Computed values

Calculations on LaCuSeTe (space group #166) with MACE-MPA-0 (machine-learned potential) yield a lowest Γ-point phonon frequency excluding acoustic modes (imaginary reported as negative) of 38.17 cm-1.
With PET-OMat-S (machine-learned potential), we obtain for YTaN2 (space group #194) a lowest Γ-point phonon frequency excluding acoustic modes (imaginary reported as negative) of 94.62 cm-1.
Calculations on ordered AlAs0.2Sb0.8 (space group #160) with PET-OMat-S (machine-learned potential) yield a lowest Γ-point phonon frequency excluding acoustic modes (imaginary reported as negative) of 37.98 cm-1.
With DFT (PBEsol), we obtain for Sn5Pb4Si (space group R3m) a lowest Γ-point phonon frequency excluding acoustic modes (imaginary reported as negative) of 14.45 cm-1.
With SevenNet-0 (machine-learned potential), we obtain for BaNi2Pb2O7 (space group #139) (remark: not the ground state) a lowest Γ-point phonon frequency excluding acoustic modes (imaginary reported as negative) of 49.40 cm-1.
Calculations on Sb3Se2 (space group #166) (lattice fixed to that of Sb3Te2) with WC (remark: doubtful: it relaxed to a cell whose proportions differ from the given one's by over 8%) yield a lowest Γ-point phonon frequency excluding acoustic modes (imaginary reported as negative) of 22.84 cm-1.
With hybrid DFT (HSE06), we obtain for YGaAl2N4 (space group #25) (uniaxial [010] strain of +3.6%) a lowest Γ-point phonon frequency excluding acoustic modes (imaginary reported as negative) of 139.7 cm-1.
With SOGGA, we obtain for Mg3ScAg4 (space group #123) a lowest Γ-point phonon frequency excluding acoustic modes (imaginary reported as negative) of 46.86 cm-1.
With hybrid DFT (HSE06), we obtain for Li3TaSe3S (space group Cm) a lowest Γ-point phonon frequency excluding acoustic modes (imaginary reported as negative) of 62.51 cm-1.
Calculations on PbMgSe2 (space group #160) with r²SCAN+rVV10 yield a lowest Γ-point phonon frequency excluding acoustic modes (imaginary reported as negative) of 36.45 cm-1.
With DFT-LDA, we obtain for ZrTe (space group P-6m2) a lowest Γ-point phonon frequency excluding acoustic modes (imaginary reported as negative) of 210.3 cm-1.
Calculations on ScInAuAl (space group #47) (lattice fixed to that of ScInGaAl) with hybrid DFT (HSE06) yield a lowest Γ-point phonon frequency excluding acoustic modes (imaginary reported as negative) of 54.45 cm-1.